DFT results

| compound | symmetry | case | method | electronic density of states near the Fermi level (within about 0.2 eV) [states/eV per atom] |
|---|---|---|---|---|
| Nb8Ru(1 0 1) | I4/mmm, no. 139 | 12.3 Å film | PBEsol | 0.928 |